First-principles data

At the r2SCAN ΔSCF level, an In atom (with a share of the trapped electrons; neighbours O at 2.14, 2.18, 2.30 and 2.32 Å; nearest metal Ga at 2.61 Å; 1.52 Å from the defect) at an O vacancy holding one H (charge -1; as H on metal; the missing O was bonded to 1 In, 1 Ga and 1 Zn; nearest metals In at 1.5 Å, Ga at 1.6 Å, Ga at 2.6 Å, Ga at 3.5 Å and Ga at 3.6 Å) in InGaZnO$_{4}$ in the amorphous state (remark: not checked against measurements; a learned potential made the glass; the structure isn't a minimum in HSE06; metals trap two of the electrons, and in HSE06 such forms are almost never as stable as charge +1; without the cell's charged background, about 0.2 eV higher per unit of positive charge) shows a ΔE$_{B}$(In 3d) with respect to the pristine-film In average of -0.48 eV.
According to ωB97M-V/C-PCM//B3LYP-D4, the aqueous reaction in which water, with the help of ethane-1,2-diamine, splits the Si–C bond of SiF$_{3}$–CH$_{3}$ (a cluster model of a low-dielectric-constant organosilicate) (with 3 extra explicit water molecules and 1 M etchant, via an associative route) (remark: this method missed its lab check; the change with temperature is unreliable) has a decadic logarithm of the Eyring–Polanyi rate per bond in s⁻¹ at 80 °C with etchant at 1 mol dm⁻³ of -8.2.
At the RPBE on rescaled rev-vdW-DF2 geometries level, subsurface interstitial P under the Ni-terminated δ-Ni2Si(100) surface (axes b < a < c, 1.9 P atoms/nm², most stable site up to 2.15 Å deep) (remark: the same calculation in rev-vdW-DF2 missed its lab check on pure metals; the clean slab may be magnetic; a host atom moved far off its site) shows an E$_{abs}$(P) vs. PH$_{3}$(g) − 3/2 H$_{2}$(g) (exothermic if < 0) of 0.10 eV.
At the transition-state theory on r2SCAN+rVV10 level, HfCl4 adsorbed on a full inhibitor layer of trichloro(propyl)silane (bound by Si(nPr)Cl3 → SiC3H7Cl2* + Cl*; 2.0 per nm²), less one molecule per cell, on clean Cu(111) (in-plane cell area 1.48 nm²) (remark: not checked against measurements; with estimated vibrations) shows a molecular desorption activation energy from the local Arrhenius slope at 250 °C of 1.45 eV, a log10 of the pre-exponential factor for molecular desorption in s⁻¹ at 250 °C of 16.8, a common logarithm of k$_{des}$ in s⁻¹ for the molecularly adsorbed species leaving intact at 150 °C of -0.5, a common logarithm of k$_{des}$ in s⁻¹ for the molecularly adsorbed species leaving intact at 250 °C of 2.9 and a common logarithm of k$_{des}$ in s⁻¹ for the molecularly adsorbed species leaving intact at 350 °C of 5.1.
According to HSE06 hybrid DFT, interstitial H near the interface of SiO2 on Si(001) (model 2) (0.1 Å into the Si from interface 2, bonded to 2 Si at charge +1, bonded to 1 Si at charge -1) (remark: one site in one model; its depth differs with its charge) has a total spin magnetisation in charge state -1 of 0.00 Bohr magnetons, a d$_{min}$ of the H atom (bond to Si, q = -1) of 1.651 Å and an intrinsic atomic orbital charge, H atom, q = -1 of -0.23 e.
According to PBE0-D3(BJ)//ωB97X-D3(BJ), dissociative ionization of gaseous BiF$_{5}$ into BiF$_{4}$ + F⁺ + 2 e⁻ by electron impact (remark: not checked against measurements) has a thermochemical threshold at 0 K of 19.75 eV.
According to rev-vdW-DF2, Ru(10$\bar{1}$1): cyclo[CH(CH$_{2}$CH$_{3}$)CH$_{2}$CH$_{2}$CH$_{2}$CH$_{2}$]* → cyclo[C(CH$_{2}$CH$_{3}$)CH$_{2}$CH$_{2}$CH$_{2}$CH$_{2}$]* + H* has a TS C···H distance (bond cleavage) of 1.47 Å, a magnitude of the imaginary vibrational wavenumber at the saddle point, slab kept rigid of 745 cm⁻¹, a net Bader charge of the adsorbate at the transition state of -0.05 e and a zero-point energy correction to the forward activation energy of -0.21 eV.
According to r2SCAN molecular dynamics, one impact of a neutral 25 eV Ar atom on Si(100)-(2×1) with Cl-saturated dimers (1 Cl on each dimer Si) (incident along the normal, on a line that passes 1.91 Å from Si 1.2 Å below the top and 0.14 Å from Si 2.5 Å below the top, slab at 0 K) (remark: the slab is thin for this impact; one trajectory, not a mean) has a kinetic energy of all atoms neither sputtered nor reflected at the end of the run (569 fs) of 3.14 eV, an end-of-run PE gain (after 569 fs) of 10.83 eV and an E$_{diss}$ (damping into the surrounding solid, end of the 569 fs run) of 11.05 eV.
According to r2SCAN meta-GGA, a vacancy on the O sublattice in rhombohedral lanthanum aluminate (in the q = +2 charge state) (remark: such values missed their lab check) has an initial-state O 1s core-level shift (CLS) in binding energy vs. pristine bulk, mean over 4 atoms 2.5 Å from the defect centre of 0.52 eV, an initial-state O 1s core-level shift (CLS) in binding energy vs. pristine bulk, mean over 4 atoms 2.6 Å from the defect centre of 0.46 eV, an initial-state O 1s core-level shift (CLS) in binding energy vs. pristine bulk, mean over 2 atoms 3.6 Å from the defect centre of 0.14 eV and an initial-state O 1s core-level shift (CLS) in binding energy vs. pristine bulk, mean over 2 atoms 3.8 Å from the defect centre of 0.53 eV.
At the r2SCAN+rVV10 level, 4-atom Sb nucleus on a W(110) substrate (most stable configuration found, no reaction with the surface) (remark: this method missed its lab check; a much lower form may have been missed; a larger cell may hold a lower, longer shape) shows a binding energy per atom relative to isolated adatoms (positive = bound) of -0.20 eV, a single-atom removal energy, referenced to an isolated adatom on the surface of -0.27 eV, a cohesive energy per atom of the adsorbed cluster, including its bonding to the surface, vs. free atoms (positive = bound) of 4.74 eV and an energy required to break up into separate 2- and 2-atom clusters on the surface of -0.31 eV.
According to TASK on r2SCAN+rVV10 geometries, 2H-MoSe$_{2}$ (space group P63/mmc) with Nb replacing 3.12% of the Mo atoms (5.0×10²⁰ cm⁻³) (layered bulk, periodic dopants (q = 0), undoped r2SCAN+rVV10 cell, w/o SOC) (remark: the same calculation in HSE06 missed its lab check) has a calculated host band gap change from the same number of free holes alone (jellium countercharge, no dopant atoms) of 0.005 eV.
According to a mean-field microkinetic model on rev-vdW-DF2 (worse than guessing on published processes), CoSi$_{2}$-on-CoSi$_{2}$(111) thermal ALD (Si-terminated starting surface, Co(CH$_{2}$CHCH$_{2}$)(CO)$_{3}$ pulse then SiH$_{3}$N(CH$_{3}$)$_{2}$ pulse) (doses: 10 Pa for 2 s then 100 Pa for 10 s, with 5 s purges) (remark: this model missed its lab check; growth from the precursor alone may be false; the model has no sink for the precursor's carbon, so any that stays limits growth; self-limited growth, with solid SiC favoured) has a net Co loading per cycle at T = 100 °C of 0.81 atoms/nm² and a net Si loading per cycle at T = 100 °C of 1.6 atoms/nm².
At the r2SCAN+rVV10 level, WCl$_{5}$ adsorbate on NH$_{2}$/NH-terminated β-Si$_{3}$N$_{4}$(0001) (6.0 NH$_{2}$ nm⁻², 6.0 NH nm⁻²) (adsorbed as the whole molecule, 0.67 per square nanometre) shows a d$_{min}$(W_ads-N_surf) of 2.28 Å, a shortest N-H···Cl hydrogen bond length, from surface H to acceptor Cl of 2.39 Å and a largest Δd(W-Cl) on adsorption of 0.111 Å.
At the TASK on r2SCAN geometries level, Si3Ge (P-4m2) with In on 12.5% of the Ge sites (1.5×10²¹ cm⁻³) (ordered alloy, periodic array of neutral dopants, at the undoped r2SCAN lattice, no spin-orbit coupling) (remark: not checked against measurements; the mass is rough, as the band is strongly mixed) shows a ratio of doped to pristine band group velocity at the Fermi level, with supercell folding corrected for of 0.98.
According to HSE06 hybrid DFT, an adatom of Se on the Se face on free-standing monolayer MoSSe (Janus 2H) has a stable charge state at midgap Fermi level of 0.00 e and an only stable charge state of 0.00 e.
At the ωB97M-V/C-PCM//B3LYP-D4 with no outer waters level, the aqueous equilibrium [Zn(H2O)6]²⁺ + C4H4NO2⁻ ⇌ [Zn(C4H4NO2)(H2O)5]⁺ + H2O (ligand, in any protonation state: succinimidate) (remark: the same calculation in ωB97M-V/SMD missed its lab check) shows a log K for binding at 25 °C of 14.8.
According to LAK on r2SCAN geometries, an O atom (bonded to 3 Ga; 2.83 Å from the defect) at an O vacancy holding one H (charge -1; as H on metal; the missing O was bonded to 3 Ga; nearest metals Ga at 1.8 Å, Ga at 1.9 Å, Ga at 2.2 Å, Ga at 3.3 Å and Ga at 3.9 Å) in amorphous oxide of In and Ga in the atomic ratio 1:5 (remark: such values missed their lab check; a learned potential made the glass; metals trap two of the electrons, and in HSE06 such forms are almost never as stable as charge +1) has a ¹⁷O quadrupolar coupling constant C_Q of 4.01 MHz.
At the r2SCAN+rVV10 level, the reaction O-H* + HfCl4 → O-HfCl3* + HCl at a full inhibitor layer of acetylacetone (enol) (bound by Hacac + OH* → C5H7O2* + H2O; 3.3 per nm²) on a-HfO$_{2}$ with a surface OH coverage of 6.7 per nm² (in-plane cell area 1.19 nm²) (remark: one patch of a glass that a learned potential made) shows a Bader charge on the reacting Hf atom in the transition state of 2.57 e and a Bader charge on the reacting Cl atom in the transition state of -0.73 e.
According to r2SCAN meta-GGA, the midpoint of the slip by 1/6[11-2] on (111) in a random fcc Au0.917Ni0.083 alloy (without segregation) (remark: rough) has a normal expansion of the fault of 0.09 Å.
According to a collision-limit estimate on r2SCAN-D4//PBE0-D3(BJ), the gas-phase reaction MoCl3(NMe2)2 → MoCl3(NMe2) + NMe2 (remark: not checked against measurements) has an upper bound on log10(k∞/s⁻¹) at 200 °C of -1.4, an upper bound on log10(k∞/s⁻¹) at 300 °C of 2.2 and an upper bound on log10(k∞/s⁻¹) at 400 °C of 4.8.
According to DFT (PBEsol), substitutional Cr on the C site in 3C-silicon carbide (q = +1, 2S = 3, relaxed to a structure like Cr_i + adjacent vacancy) has an interatomic distance from Cr to each of its 3 nearest C among the neighbours of Cr and of its original site of 2.07 Å, a spring constant for stretching between chromium and each of the 3 closest carbon atoms adjacent to it or to its initial position of 7.2 eV/Å², an interatomic distance from Cr to each of its 3 nearest Si among the neighbours of Cr and of its original site of 2.21 Å, a spring constant for stretching between chromium and each of the 3 closest silicon atoms adjacent to it or to its initial position of 12.1 eV/Å², a Cr–Si distance (4th to 6th nearest Si among the neighbors of Cr and of its initial site) of 2.49 Å and a k$_{stretch}$(Cr–Si) for the 4th–6th closest Si to Cr among those adjacent to it or to its initial site of 4.1 eV/Å².
At the r2SCAN+rVV10 level, the reaction Si-C + CH3OH → Si-OCH3 + H-C of one molecule with one Si-C bond in a-SiCN:H with 39 at.% H (modeled as Si$_{36}$N$_{22}$C$_{28}$H$_{54}$) (transition structure for one typical scissile bond (originally 1.87 Å), attack at Si bearing 1 N and 3 C, leaving-group C attached to 2 H and 2 Si at 105°, 113° and 117° to the intact bond) (remark: the glass is a bond-switching model) shows a Bader charge on the attacked Si atom of 2.82 e, a partial charge (Bader) on the leaving C of -1.36 e, a q$_{Bader}$(O of the molecule) of -1.30 e and a Bader effective charge of the H atom that undergoes transfer of 0.51 e.
At the transition-state theory on r2SCAN+rVV10 level, the reaction Mo(CO)6 → Mo(CO)5* + CO* at a full inhibitor layer of pyrrole (bound by pyrrole → C4H4N* + ½ H2; 4.6 per nm²) on clean Mo(110) (1.54 nm² supercell, gas pressure 10 Pa) (remark: not checked against measurements; a structure isn't fully relaxed; from a constrained structure, not a true saddle; with estimated vibrations) shows a log10 of the pre-exponential factor for the reaction from the adsorbed state in s⁻¹ at 250 °C of 9.0 and a log10 k$_{fwd}$ (k$_{fwd}$ in s⁻¹, adsorbed reactant) at 250 °C of -25.9.
According to r2SCAN+rVV10, C$_{2}$H$_{2}$ adsorbed on TiN(111) with a full monolayer of NH at the next N lattice sites (adsorbed as the whole molecule, 1.08 per square nanometre) (remark: an idealized termination) has a Δφ upon adsorption of -0.02 eV.
At the harmonic transition-state theory on rev-vdW-DF2 level, SiCl$_{2}$I$_{2}$* → SiCl$_{2}$I* + I* on the Si-terminated tetragonal MoSi$_{2}$(112) surface (remark: this method missed its lab check on barriers) shows a lg(k$_{rev}$/s⁻¹) at 300 °C, site-normalised, unit coverages of 0.8 and a log10 of the reactive sticking probability at 300 °C of 0.0.
At the r2SCAN ΔSCF on r2SCAN+rVV10 geometries level, a surface Al atom (bonded to 3 O, and to C of the adsorbate; 0.4 Å above the adsorbate-free surface's top heavy atom; one of 3 alike) beside intact adsorbed AlMe3 on clean (0001) face of Al$_{2}$O$_{3}$ in the alpha phase (coverage 0.73 × 10¹⁴ cm⁻²) (remark: its lab check passed, but had no case like this; its calibration, in a metal, may not carry over; at best metastable, as a reacted form is lower) shows an Al 2p3/2 BE (vs. E$_{vac}$ of the adsorbate-free surface, one-point calibration to experiment) of 78.91 eV.
According to r2SCAN meta-GGA, the B–Hf complex (B$_{\mathrm{Si}}$–Hf$_{\mathrm{Si}}$) in alpha-quartz silica in #154 (in the q = -1 charge state) (remark: such values missed their lab check) has an initial-state shift in O 1s core-electron binding energy (ΔCEBE) from its perfect-crystal value, for a single atom 4.2 Å from the defect center of -0.88 eV and an initial-state shift in Si 2p core-electron binding energy (ΔCEBE) from its perfect-crystal value, for a single atom 4.7 Å from the defect center of -0.84 eV.
According to r2SCAN meta-GGA, O interstitial in amorphous In-Ga-Zn-O (In:Ga:Zn = 2:1:2) (charge -1, with O bonded to Ga at 1.89 Å, Zn at 1.98 Å, Ga at 2.02 Å) (remark: a learned potential made the glass) has a Bader partial charge on that oxygen of -1.17 e.
At the r2SCAN+rVV10 level, polar orthorhombic (Pca21) Hf0.5Zr0.5O2 with Zn on 3.12% of the cation sites and compensating vacancies on 1.56% of the O sites ((001) film at +2% biaxial strain, one quasi-random Zr16Hf15ZnO63 cell, single domain, axis 1 the long one and 3 along the polarization as counted from fluorite) (remark: not checked against measurements) shows an elastic tensor component C$_{11}$ of 255 GPa, an elastic tensor component C$_{22}$ of 361 GPa, an elastic tensor component C$_{33}$ of 354 GPa, an elastic tensor component C$_{23}$ of 110 GPa, an elastic tensor component C$_{13}$ of 75 GPa and an elastic tensor component C$_{12}$ of 76 GPa.
At the HSE06 hybrid DFT level, interstitial N in tetragonal perovskite barium titanate (remark: the perfect host is probably unstable at 0 K; a lower state may be missing; the host's gap is unsure; this method missed its lab check) shows a (3+/2+) thermodynamic transition level above the valence band edge of 1.30 eV, a (3+/2+) thermodynamic transition level below the conduction band edge of 2.06 eV, a (2+/0) thermodynamic transition level above the valence band edge of 1.91 eV, a (2+/0) thermodynamic transition level below the conduction band edge of 1.46 eV, a (0/-) thermodynamic transition level above the valence band edge of 2.41 eV and a (0/-) thermodynamic transition level below the conduction band edge of 0.96 eV.
At the r2SCAN+rVV10 level, the reaction Si-O + H2O → Si-OH + H-O of one molecule with one Si-O bond in Hf$_{2}$Si$_{2}$O$_{5}$N$_{2}$ in the amorphous state (for one 1.59 Å bond taken as typical, with O (linking 1 Si and 1 Hf at 129°) displaced from the attacked Si (4-fold coordinated by O)) (remark: a learned potential made the glass; the attacked bond doesn't fully break) shows a ZPE correction to the TS energy (relative to the gas-phase molecule and the empty glass) of 0.02 eV.
At the r2SCAN+rVV10//rev-vdW-DF2 level, the reaction Me-amd* → CH3NC(CH2)NCH3* + H* on Si-terminated MnP-type RhSi(011) (axes b < a < c) (Me-amd: N,N'-dimethylacetamidinate) (remark: not checked against measurements) shows a ΔE$_{r}$ (each adsorbed species calculated separately) of 0.67 eV.